Q: What does B2GP-PLYP-D3(BJ)//ωB97X-D3(BJ) give for the gas-phase dissociation Se(OH)(OEt) → Se(OEt) + OH (remark: not checked against measurements)?
A: The energy required to break the bond at T = 0 K is 2.80 eV.

Q: What does r2SCAN-D4//ωB97X-D3(BJ) give for the gas-phase dissociation ScBr3 → ScBr2 + Br (remark: not checked against measurements)?
A: The energy required to break the bond at T = 0 K is 4.58 eV.

Q: What does B2GP-PLYP-D3(BJ)//ωB97X-D3(BJ) give for the gas-phase dissociation InHEt → InEt + H (remark: not checked against measurements)?
A: The energy required to break the bond at T = 0 K is 1.30 eV.

Q: What does B2GP-PLYP-D3(BJ)//ωB97X-D3(BJ) give for the gas-phase dissociation WMe6 → WMe5 + CH3 (remark: not checked against measurements)?
A: The energy required to break the bond at T = 0 K is 1.55 eV.

Q: What does ωB97M-V//ωB97X-D3(BJ) give for the gas-phase dissociation InMe3(NCMe) → InMe3 + MeCN (NCMe: acetonitrile) (remark: not checked against measurements)?
A: The energy required to break the bond at T = 0 K is 0.45 eV.

Q: What does B2GP-PLYP-D3(BJ)//ωB97X-D3(BJ) give for CH₂ClCH₂Cl → CH₂ClCH₂ + Cl (gas phase) (parent molecule: 1,2-dichloroethane) (remark: not checked against measurements)?
A: The energy required to break the bond at T = 0 K is 3.45 eV.

Q: What does CCSD(T)//ωB97X-D3(BJ) give for the gas-phase dissociation AlMe(OH2) → Al(OH2) + CH3 (remark: not checked against measurements; a structure keeps a stray imaginary mode)?
A: The energy required to break the bond at T = 0 K is 3.00 eV.

Q: What does r2SCAN-D4//ωB97X-D3(BJ) give for the gas-phase dissociation AlH2(NEtMe2) → AlH2 + NEtMe2 (remark: not checked against measurements)?
A: The energy required to break the bond at T = 0 K is 1.22 eV.

Task: estimate the B2GP-PLYP-D3(BJ)//ωB97X-D3(BJ) result for the gas-phase diatomic CrS dissociating to Cr + S (remark: not checked against measurements).
Answer: energy required to break the bond at T = 0 K 2.96 eV

Q: What does B2GP-PLYP-D3(BJ)//ωB97X-D3(BJ) give for HOCO → CO₂ + H (gas phase) (parent molecule: hydroxyformyl radical) (remark: not checked against measurements)?
A: The energy required to break the bond at T = 0 K is -0.15 eV.

Q: What does B2GP-PLYP-D3(BJ)//ωB97X-D3(BJ) give for NbBr₂ → NbBr + Br (gas phase) (remark: not checked against measurements)?
A: The energy required to break the bond at T = 0 K is 4.46 eV.

Task: estimate the CCSD(T)//ωB97X-D3(BJ) result for the gas-phase dissociation PCl2(OEt) → PCl(OEt) + Cl (remark: not checked against measurements).
Answer: energy required to break the bond at T = 0 K 3.55 eV

Task: estimate the B2GP-PLYP-D3(BJ)//ωB97X-D3(BJ) result for the gas-phase dissociation ZrCp2Cl → ZrCpCl + Cp (remark: not checked against measurements).
Answer: energy required to break the bond at T = 0 K 4.69 eV

Q: What does PBE0-D3(BJ)//ωB97X-D3(BJ) give for the gas-phase dissociation Ta(NtBu)F3 → Ta(NtBu)F2 + F (remark: not checked against measurements)?
A: The energy required to break the bond at T = 0 K is 6.37 eV.

Q: What does B2GP-PLYP-D3(BJ)//ωB97X-D3(BJ) give for the gas-phase dissociation MoCpH(CO) → MoCpH + CO (remark: not checked against measurements; a ground state's spin is unsure)?
A: The energy required to break the bond at T = 0 K is 2.03 eV.

Task: estimate the r2SCAN-D4//ωB97X-D3(BJ) result for the gas-phase dissociation SiCpCl → SiCp + Cl (remark: not checked against measurements).
Answer: energy required to break the bond at T = 0 K 4.46 eV

Q: What does ωB97M-V//ωB97X-D3(BJ) give for CO(OH)₂ → C(OH)₂ + O (gas phase) (parent molecule: carbonic acid) (remark: not checked against measurements)?
A: The energy required to break the bond at T = 0 K is 6.67 eV.

Task: estimate the CCSD(T)//ωB97X-D3(BJ) result for the gas-phase dissociation AlMe(SiH3) → AlMe + SiH3 (remark: not checked against measurements).
Answer: energy required to break the bond at T = 0 K 1.40 eV

Task: estimate the PBE0-D3(BJ)//ωB97X-D3(BJ) result for the gas-phase dissociation MoCl4(NCMe)2 → MoCl3(NCMe)2 + Cl (NCMe: acetonitrile) (remark: not checked against measurements).
Answer: energy required to break the bond at T = 0 K 2.89 eV

Q: What does PBE0-D3(BJ)//ωB97X-D3(BJ) give for the gas-phase dissociation GeH3(NMe2) → GeH3 + NMe2 (remark: not checked against measurements)?
A: The energy required to break the bond at T = 0 K is 2.87 eV.

Q: What does PBE0-D3(BJ)//ωB97X-D3(BJ) give for the gas-phase dissociation RuOBr2 → RuBr2 + O (remark: not checked against measurements; a ground state's spin is unsure)?
A: The energy required to break the bond at T = 0 K is 4.11 eV.

Q: What does r2SCAN-D4//ωB97X-D3(BJ) give for the gas-phase dissociation GaMe2(NC4H8) → GaMe(NC4H8) + CH3 (ligand: pyrrolidino) (remark: not checked against measurements)?
A: The energy required to break the bond at T = 0 K is 3.02 eV.

Q: What does ωB97M-V//ωB97X-D3(BJ) give for the gas-phase dissociation GaMe(PH3) → Ga(PH3) + CH3 (remark: not checked against measurements)?
A: The energy required to break the bond at T = 0 K is 2.63 eV.

Task: estimate the CCSD(T)//ωB97X-D3(BJ) result for the gas-phase dissociation InMe2(AsH3) → InMe(AsH3) + CH3 (remark: not checked against measurements).
Answer: energy required to break the bond at T = 0 K 1.10 eV

Task: estimate the PBE0-D3(BJ)//ωB97X-D3(BJ) result for HNO → NH + O (gas phase) (remark: not checked against measurements).
Answer: energy required to break the bond at T = 0 K 4.92 eV

Task: estimate the PBE0-D3(BJ)//ωB97X-D3(BJ) result for the gas-phase dissociation SnFBr3 → SnBr3 + F (remark: not checked against measurements).
Answer: energy required to break the bond at T = 0 K 4.35 eV

Task: estimate the ωB97M-V//ωB97X-D3(BJ) result for SiCl₃(O₂CH) → SiCl₂(O₂CH) + Cl (gas phase) (remark: not checked against measurements).
Answer: energy required to break the bond at T = 0 K 4.84 eV

Task: estimate the B2GP-PLYP-D3(BJ)//ωB97X-D3(BJ) result for the reaction Se(CF₃)Cl(g) → SeCl(g) + CF₃(g) (remark: not checked against measurements).
Answer: energy required to break the bond at T = 0 K 2.42 eV

Q: What does PBE0-D3(BJ)//ωB97X-D3(BJ) give for the gas-phase diatomic RhF dissociating to Rh + F (remark: not checked against measurements; a ground state's spin is unsure; an atom's spin-orbit lowering may be too small)?
A: The energy required to break the bond at T = 0 K is 3.85 eV.

Task: estimate the B2GP-PLYP-D3(BJ)//ωB97X-D3(BJ) result for GeHI → GeH + I (gas phase) (remark: not checked against measurements).
Answer: energy required to break the bond at T = 0 K 2.83 eV

Q: What does CCSD(T)//ωB97X-D3(BJ) give for CHF₂CHF₂ → CHF₂CHF + F (gas phase) (parent molecule: 1,1,2,2-tetrafluoroethane) (remark: not checked against measurements)?
A: The energy required to break the bond at T = 0 K is 5.09 eV.

Q: What does PBE0-D3(BJ)//ωB97X-D3(BJ) give for the reaction CuF(NH₂)(g) → CuF(g) + NH₂(g) (remark: not checked against measurements; the double hybrid and the other functionals disagree)?
A: The energy required to break the bond at T = 0 K is 2.73 eV.